Computed values

With HISS, we obtain for a neutral Zr vacancy in Zr3Ta2Ge3 (P63/mcm) (32-atom cell) an electronic density of states near the Fermi level (within about 0.4 eV) of 0.353 states/eV per atom.
With DFT-PBEsol, we obtain for Ru2AgCuNi2 (Pm) an electronic density of states near the Fermi level (within about 0.4 eV) of 1.357 states/eV per atom, a spin polarization near EF of -4.91 %, a maximum atom-resolved spin moment of 0.547 Bohr magnetons and an energy of mixing ΔE_mix (reference states: Ru2AgCu3 and Ru2AgNi3, both in space group Amm2) of 11.30 meV per atom.
With DFT-r2SCAN, we obtain for neutral antisite Pt on the Sn sublattice (Pt_Sn) in half-Heusler MgPtSn (24 atoms/cell) an electronic density of states near the Fermi level (within about 0.4 eV) of 0.432 states/eV per atom.
Calculations on Mn substituting for Mo in cubic perovskite BaMoO3 (Pm-3m) (1 in 8) with AM05 yield an electronic density of states near the Fermi level (within about 0.4 eV) of 0.373 states/eV per atom, a net spin magnetisation per cell of 5.394 Bohr magnetons and a maximum atom-resolved spin moment of 4.092 Bohr magnetons.
With r²SCAN+rVV10, we obtain for V2CoGa (P4/mmm) an electronic density of states near the Fermi level (within about 0.4 eV) of 1.039 states/eV per atom.
With DFT-HSE06, we obtain for Zr-site Ta (Ta_Zr) in YZr2Zn9 (C2/m) (1/6 substitution) an electronic density of states near the Fermi level (within about 0.4 eV) of 0.503 states/eV per atom.
Calculations on Mg2Sn5 (P4/mbm) with DFT-r2SCAN (remark: doubtful) yield an electronic density of states near the Fermi level (within about 0.4 eV) of 0.427 states/eV per atom.
Calculations on a neutral Nb vacancy (site 4 of 4) in Nb4MoCN4 (P3m1) (40-atom cell) with DFT-HSE06 yield an electronic density of states near the Fermi level (within about 0.4 eV) of 0.203 states/eV per atom.
Calculations on Co-site Sn (Sn_Co) in full-Heusler FeCo2Ga (1/16 substitution) with DFT-PBEsol yield an electronic density of states near the Fermi level (within about 0.4 eV) of 0.632 states/eV per atom, a spin polarization near EF of -36.27 %, a net spin magnetisation per cell of 40.26 Bohr magnetons and a maximum atom-resolved spin moment of 2.810 Bohr magnetons.
Calculations on Al on a lattice site (Al_Cr) (12-fold site) in A15 Cr (1/32 substitution) with DFT-HSE06 yield an electronic density of states near the Fermi level (within about 0.4 eV) of 0.506 states/eV per atom.
With rev-vdW-DF2, we obtain for Ta3WS7Se (Cm) an electronic density of states near the Fermi level (within about 0.4 eV) of 0.507 states/eV per atom.
With DFT-HSE06, we obtain for NbCrN (P4/nmm) an electronic density of states near the Fermi level (within about 0.4 eV) of 0.289 states/eV per atom.